First-principles data

[PBEsol] wurtzite CdS, uniaxial strain ε = +3% along [11-20]: lowest optical phonon at the zone centre (negative if imaginary) = 41.54 cm⁻¹
[PET-OMat-S (machine-learned potential)] KGdRu2S6 in #123 (remark: without LO-TO splitting): top optical phonon = 596 cm-1